Computed values

r2SCAN gives a N atom occupying an O lattice site (NO) in bixbyite In2O3 (q = -1) an In Bader charge averaged over 3 atoms located 2.1 Å from the center of the defect of 1.85 e, a q_Bader(In) for one atom 2.2 Å from the defect center of 1.86 e, an O Bader charge averaged over 4 atoms located 2.9 Å from the center of the defect of -1.29 e, a q_Bader(O) for one atom 3.0 Å from the defect center of -1.29 e, an O Bader charge averaged over 2 atoms located 3.3 Å from the center of the defect of -1.29 e and an O Bader charge averaged over 2 atoms located 3.4 Å from the center of the defect of -1.29 e.
ωB97M-V/SMD//B3LYP-D4 predicts that the aqueous wet-etch step in which water, with help from NH3, breaks the Si-C bond of the low-k OSG model Si(OSiH3)3-CH3 (extra explicit waters: 3, etchant: 1 M, mechanism: associative) (remark: this method missed its lab check) has a Gibbs energy of activation at 25 °C taken as the largest increase from the reactants or any preceding minimum of 169.9 kJ mol⁻¹, a log₁₀(k_TST/s⁻¹) per bond (25 °C, [etchant] = 1 M) of -17.0 and a log10 k_Eyring (second order, per bond, k in L mol⁻¹ s⁻¹, dilute limit, 25 °C) of -17.0.
r2SCAN predicts that a Ge atom occupying a Sn lattice site (GeSn) in cassiterite (SnO2) has a minimum Ge–O interatomic distance in charge state +1 of 1.87 Å and a Ge off-site displacement, q = +1 of 0.11 Å.
r2SCAN predicts that an O atom (bonded to 1 In, 1 Ga and 2 Zn; 3.20 Å from the defect) at an O vacancy holding two H (charge 0; as two H on metals; the missing O was bonded to 3 In and 1 Ga; nearest metals Ga at 1.7 Å, In at 2.1 Å, In at 2.3 Å, In at 2.6 Å and Zn at 3.4 Å) in amorphous InGaZnO4 (remark: such values missed their lab check; a learned potential made the glass) has a nuclear quadrupole coupling constant C_Q of ¹⁷O of -2.95 MHz and an asymmetry parameter η of the electric field gradient tensor of 0.86.
r2SCAN+rVV10 gives the reaction Si-N + NH3 → Si-NH2 + H-N of one molecule with one Si-N bond in Si36N22C28H54 model of a-SiCN:H at 39 at% H (at one 1.77 Å bond picked for a low transition state, with the attacked Si bonded to 3 N and 1 C, and the leaving N to 3 Si at angles of 118° and 122° to the bond, in the product) (remark: the glass is a bond-switching model) an attacked-Si Bader charge of 3.05 e, a Bader charge on the leaving N atom of -2.03 e, a partial charge (Bader) on the molecule's N of -1.68 e and a Bader charge on the transferred H atom of 0.48 e.
HSE06 (partly with r2SCAN force constants) + T-matrix and Boltzmann transport gives a Zr atom occupying a C lattice site (ZrC) in 4H-SiC (P63mc, #186) (polytype 4H, C k-site, charge state +1, 1 unpaired e⁻, Zr relaxed off-site, carrier scattering excluded, direction-averaged) (remark: the same calculation in r2SCAN missed its lab check on dopants that give free carriers; the defect's scattering is probably a little low; leaves out scattering by the defect's spin or reorientation; rough, as it's largely extrapolated to long waves; from a small supercell, whose images affect the defect strongly) a lattice thermal conductivity at 300 K for a defect concentration of 1 × 10²¹ cm⁻³ of 52.1 W/(m K).
detailed balance with unit sticking on r2SCAN+rVV10//rev-vdW-DF2 predicts that HMe-amd adsorbed on Al/Ir-terminated IrAl(110) (HMe-amd: N,N'-dimethylacetamidine) (remark: the same calculation in rev-vdW-DF2 missed its lab check on binding energies) has a desorption rate constant at 200 °C, log10(k/s⁻¹) of 1.5, a desorption rate constant at 300 °C, log10(k/s⁻¹) of 4.8 and a desorption rate constant at 400 °C, log10(k/s⁻¹) of 7.0.
ωB97X-D3(BJ) predicts that gas-phase ligand exchange between GeCl4 and SiH2I2 to form GeCl3I and SiH2ClI has a distance between the newly bonded Ge and I atoms in the first product of 2.45 Å, a Mayer's bond order for the new germanium-iodine bond in the first-listed product of 1.11, a first product's Hirshfeld charge on germanium of 0.36 e, a Si-Cl distance (new bond, second product) of 2.04 Å, a MBO of the newly formed Si–Cl bond in product 2 of 1.18 and a Hirshfeld charge on Si in the second product of 0.30 e.
transition-state theory on r2SCAN+rVV10 predicts that the reaction O-H* + Hf(MeCp)2Me(OMe) → O-Hf(MeCp)2(OMe)* + CH4 (Hf(MeCp)2Me(OMe) = methoxo(methyl)bis(methylcyclopentadienyl)hafnium) on amorphous WO3 with 4.1 OH/nm² (model of the native oxide on W) (cell footprint 1.46 nm², gas pressure set to 10 Pa) (remark: this method missed its lab check on sticking probabilities; an approximate top, which may be no true saddle; one patch of a glass that a learned potential made) has a log10 A (s⁻¹), reaction from the adsorbed state, 250 °C of 15.4 and a log10 of the first-order rate constant for reaction of the adsorbed species, in s⁻¹, at 250 °C of 10.5.
B3LYP-D4/C-PCM predicts that the second intermediate in the aqueous cleavage of the Si-O bond of Si(OSiH3)2(OH)-OSiH3 (a cluster model of SiO2) by two HF (3 further explicit waters, etchant at 1 mol/L, its parts already together, associative path; at this point: adduct) has a Si–O_LG distance (LG: leaving group) of 2.014 Å, a new Si–F bond length of 1.667 Å and an angle subtended at the central atom by the added group and the leaving group of 178 °.
ωB97M-V/SMD//B3LYP-D4 with 12 explicit outer waters plus a DLPNO-CCSD(T) correction found without them gives the acid ionization of [Y(H2O)8]³⁺ in water to H⁺ and the conjugate base [Y(OH)(H2O)7]²⁺ (remark: the same calculation in ωB97M-V/SMD missed its lab check; the method's mean absolute error on like measurements is 1.9 log units) an ionisation constant pKa at 25 °C of 6.2.
r2SCAN gives sulfur on Al sites in the Al3Sc(111) / Ti-terminated TiN(111) coincidence interface (substituting for Al 1.1 Å from the interface plane, one solute atom per 0.87 nm², matched at 1:4 surface cells, rotated by 0°, TiN strained by -3.4% and -3.4%) (remark: not checked against measurements; an idealized interface, with no sites tried inside the TiN) an E_seg vs. substitutional solute in bulk Al3Sc (E_seg < 0: segregation favored) of -0.81 eV.
ωB97M-V//ωB97X-D3(BJ) gives the gas-phase ion-pair formation e⁻ + ReO2F2 → ReO2F⁺ + F⁻ + e⁻ (remark: not checked against measurements) a thermochemical threshold Eth(0 K) of 11.14 eV.
PBEsol predicts that random substitution of aluminum by zirconium in Al3Zr (I4/mmm, #139) (tetragonal D0_23, overall defect site fraction 5.8/100, or 8% on the aluminum sublattice) has a typical nearest-neighbour Zr–Zr separation of 2.99 Å, a typical separation of Zr from its nearest Al neighbour of 2.82 Å and a typical nearest-neighbour Al–Al separation of 2.83 Å.
ωB97M-V//ωB97X-D3(BJ) gives gaseous VO2Cl (name: chlorodioxovanadium) an O 2p character of the vertically ionized orbital of 95 % and an rms radius of the orbital vacated by ionization without geometry relaxation of 1.6 Å.
r2SCAN gives an O atom (bonded to 1 In and 3 Zn; 3.14 Å from the defect) at interstitial H (charge +1; as a hydroxyl; nearest metals In at 2.6 Å, In at 2.8 Å, Ga at 2.8 Å, In at 2.9 Å and Ga at 3.1 Å) in a-In–Ga–Zn–O with cation ratio In:Ga:Zn = 2:1:1 (remark: such values missed their lab check; a learned potential made the glass) a nuclear quadrupole coupling constant C_Q of ¹⁷O of -3.31 MHz and an asymmetry parameter η of the electric field gradient tensor of 0.81.
r2SCAN+rVV10 with HSE06 band edges gives a La atom occupying a Mo lattice site (LaMo) in 3R-MoS2 (best-case growth conditions for incorporation, μ_La = -5.71 eV and μ_Mo = -2.15 eV with the elemental standard states as zero) (remark: not checked against measurements) a defect formation energy at the valence band maximum (q = -1) of 6.38 eV, a defect formation energy at the valence band maximum (q = -2) of 7.14 eV, a defect formation energy at the valence band maximum (q = -3) of 8.37 eV and a midgap formation energy of 5.66 eV.
PBEsol ΔSCF on r2SCAN+rVV10 geometries gives a surface O atom (bonded to H and Si, and to In of the adsorbate; donating an H bond to O; 0.3 Å below the adsorbate-free surface's top heavy atom) beside intact adsorbed InCl3 on amorphous SiO2 surface at a coverage of 4.1 OH per nm² (adsorption density 0.69 nm⁻²) (remark: its lab check passed, but had no case like this; one small patch, and a learned potential made the glass; the surface is metastable, as it has a lower form) an O 1s binding energy (referenced to the vacuum level of the adsorbate-free surface, calibrated to one measured line) of 538.95 eV and an O 1s core-level shift with respect to the substrate line of 0.78 eV.
binary-encounter-Bethe (BEB) theory on Hartree-Fock orbitals with an ωB97M-V threshold gives gaseous Y(EtCp)2 (name: bis(ethylcyclopentadienyl)yttrium) (remark: not checked against measurements; Hartree-Fock's electronic state may differ from DFT's) a total electron ionization cross section at 50 eV of 35.3 Å², a total electron ionization cross section at 70 eV of 36.7 Å², a total electron ionization cross section at 100 eV of 35.4 Å², a total electron ionization cross section at 200 eV of 27.7 Å², a total electron ionization cross section at 500 eV of 16.1 Å² and a total electron ionization cross section at 1000 eV of 9.72 Å².
ωB97M-V/C-PCM//B3LYP-D4 gives the aqueous reaction H2O + GeF(GeH3)3 → GeH4 + GeF(OH)(GeH3)2 (undissociated molecules at 1 mol/L in pure water, no explicit solvent) (remark: checked against only a few measurements) a free energy of reaction ΔGr (T = 25 °C) of -13.5 kJ mol⁻¹.
r2SCAN-D4/SMD//B3LYP-D4 predicts that the wet chemical oxidation of the Si-Si bond in silicon (cluster model Si(OH)3-SiH2OH) by aqueous HO2⁻ (reactants plus 3 explicit H2O, etchant conc. 1 M, multistep oxidative route) (remark: this method missed its lab check) has a Gibbs free energy of association of the separated reactants into the reactant complex at 25 °C of -25.4 kJ mol⁻¹, a Gibbs free energy of the first intermediate (bond intact) relative to the separated reactants at 25 °C of -14.5 kJ mol⁻¹, a Gibbs energy of the second transition state relative to the separated reactants (Si-O forms and Si-O breaks, 25 °C) of 4.7 kJ/mol, a Gibbs free energy of the second intermediate (adduct) relative to the separated reactants at 25 °C of -13.5 kJ mol⁻¹, a Gibbs energy of the third transition state relative to the separated reactants (Si-O forms, Si-Si breaks, O-O breaks and H transfer, 25 °C) of -21.4 kJ/mol and a G(product complex) − G(separated reactants) at 25 °C of -601.4 kJ mol⁻¹.
HISS predicts that H_i in a-In-Ga-O (In:Ga = 2:1) (simulation cell of 180 atoms, sample ID 1) (remark: a learned potential made the glass; not checked against measurements) has a level depth EC − ε(+1/-1) with each charge at its own most stable site (charge -1 limited to the hydride form) of -0.82 eV and a +1/-1 transition level depth below the conduction band edge, from the global-minimum site of each charge state of -0.44 eV.
HSE06 gives an oxygen divacancy (VO–VO) in sinoite (Si2N2O) (charge -1, spin 1/2, about Cs symmetry, nucleus: Si with 1 O at 1.64 Å and 3 N at 1.72 to 1.74 Å, 3.07 Å from the atom with the most spin, mean of 2 alike) (remark: the isotropic part lacks core polarization) a ²⁹Si isotropic hyperfine coupling constant of -15.5 MHz and a ²⁹Si anisotropic HFCC A_aniso (A∥ = A_iso + 2A_aniso) of -0.66 MHz.
harmonic transition-state theory on rev-vdW-DF2 predicts that the formation of Mo(CO)2* and CO* from Mo(CO)3* on the Mo/N-terminated (001) facet of β-phase Mo2N (remark: this method missed its lab check on barriers; the surface itself rearranges; the saddle has no imaginary mode on a rigid slab) has a log10 kb (s⁻¹ per site, unit coverages) at 300 °C of 3.9.